Compound & Symmetry & Theory & Result & experiment \\
\hline
Ti₂Ni₄P₃ & Pm & r2SCAN+rVV10 & ρ 6.58 g/cm³; energy relative to competing phases 8 meV atom⁻¹; crystal binding energy relative to isolated atoms 5.40 eV/atom; electronic DOS g(EF) 0.51 per eV per atom & - \\
Co₃AsP & P2₁/m & r2SCAN+rVV10 & ρ 7.13 g/cm³; energy relative to competing phases 145 meV atom⁻¹; crystal binding energy relative to isolated atoms 4.54 eV/atom; electronic DOS g(EF) 0.40 per eV per atom & - \\
Hg₂GeBi₄ & R3m & r2SCAN+rVV10 & ρ 9.83 g/cm³; energy relative to competing phases 72 meV atom⁻¹; crystal binding energy relative to isolated atoms 2.18 eV/atom; electronic DOS g(EF) 0.25 per eV per atom & - \\
Bi₂CuCoO₆ & P1̄ & r2SCAN+U+rVV10 & ρ 8.52 g/cm³; energy relative to competing phases 87 meV atom⁻¹ & - \\
BaNi₂Al & P2₁/m & r²SCAN & ρ 5.02 g/cm³; energy relative to competing phases 70 meV atom⁻¹; crystal binding energy relative to isolated atoms 4.05 eV/atom; electronic DOS g(EF) 0.62 per eV per atom & - \\
Ba₆Bi₂O₁₁ & P1 & r²SCAN & ρ 6.39 g/cm³; energy relative to competing phases -5 meV atom⁻¹; crystal binding energy relative to isolated atoms 4.79 eV/atom & - \\
TaFe₂As₃ & Pnma & r2SCAN+rVV10 & ρ 9.17 g/cm³; energy relative to competing phases 221 meV atom⁻¹; crystal binding energy relative to isolated atoms 4.67 eV/atom; electronic DOS g(EF) 0.60 per eV per atom & - \\
CuCdSi₃As₅ & Pna2₁ & r2SCAN+rVV10 & ρ 4.87 g/cm³; energy relative to competing phases 20 meV atom⁻¹; crystal binding energy relative to isolated atoms 3.64 eV/atom & - \\
NiPd₂O₃ & P4₂/mmc & r2SCAN+U & ρ 7.39 g/cm³; electronic DOS g(EF) 0.265 per eV per atom & - \\
NaFeO2 & R32 & r²SCAN & ρ 2.84 g/cm³; energy relative to competing phases 97 meV atom⁻¹; crystal binding energy relative to isolated atoms 4.55 eV/atom & NaFeO2 (phase not stated): density = 4.05 g/cm³ \\
Fe₆WO₁₂ & R3̄ & r²SCAN & ρ 5.36 g/cm³; energy relative to competing phases 97 meV atom⁻¹; crystal binding energy relative to isolated atoms 5.41 eV/atom & - \\
BiNbSbSe₆ & P1 & r2SCAN+rVV10 & ρ 6.38 g/cm³; energy relative to competing phases 50 meV atom⁻¹; crystal binding energy relative to isolated atoms 3.66 eV/atom; electronic DOS g(EF) 0.18 per eV per atom & - \\
Mg₂Zn₂SiN₄ & Pbca & r2SCAN+rVV10 & ρ 4.32 g/cm³; energy relative to competing phases 53 meV atom⁻¹; crystal binding energy relative to isolated atoms 4.24 eV/atom & - \\
CsAu & P6₃/mmc & r²SCAN & ρ 6.78 g/cm³; crystal binding energy relative to isolated atoms 2.41 eV/atom; electronic DOS g(EF) 0.327 per eV per atom & CsAu (CsCl type, Pm-3m): density = 7.065 g/cm³ \\
Ti2RhCu2Ge2Si2 & P4/nmm & r²SCAN & ρ 6.83 g/cm³; energy relative to competing phases 79 meV atom⁻¹; crystal binding energy relative to isolated atoms 4.87 eV/atom; electronic DOS g(EF) 0.43 per eV per atom & - \\
HfSn₂O₆ & Pbcn & r2SCAN+rVV10 & ρ 7.94 g/cm³; energy relative to competing phases 30 meV atom⁻¹; crystal binding energy relative to isolated atoms 5.97 eV/atom & - \\
Ga₂RuO₅ & C2/c & r²SCAN & ρ 6.49 g/cm³; energy relative to competing phases 71 meV atom⁻¹; crystal binding energy relative to isolated atoms 4.95 eV/atom & - \\
ScCr₂As₃ & R3m & r2SCAN+rVV10 & ρ 5.82 g/cm³; crystal binding energy relative to isolated atoms 4.26 eV/atom; electronic DOS g(EF) 0.19 per eV per atom & - \\
GaSiO₂(BO₃) & P2₁/c & r²SCAN & ρ 3.27 g/cm³; energy relative to competing phases 80 meV atom⁻¹; crystal binding energy relative to isolated atoms 6.01 eV/atom & - \\
YScTe₃ & P2/c & r2SCAN+rVV10 & ρ 5.34 g/cm³; energy relative to competing phases 8 meV atom⁻¹; crystal binding energy relative to isolated atoms 4.77 eV/atom & - \\
LiCa3Ni2N3 & Cccm & r²SCAN & ρ 3.54 g/cm³; crystal binding energy relative to isolated atoms 4.26 eV/atom & - \\
Au₂ScRuO₆ & C2 & r²SCAN & ρ 7.96 g/cm³; energy relative to competing phases 50 meV atom⁻¹; crystal binding energy relative to isolated atoms 4.76 eV/atom; electronic DOS g(EF) 0.21 per eV per atom & - \\
Ba₂OTe & Cmcm & r²SCAN & ρ 5.14 g/cm³; crystal binding energy relative to isolated atoms 4.70 eV/atom & - \\
GeSeS & C2/m & r2SCAN+rVV10 & ρ 3.69 g/cm³; crystal binding energy relative to isolated atoms 3.59 eV/atom & GeSeS (β): density = 3.6 g/cm³ (phase obtained by shock compression) \\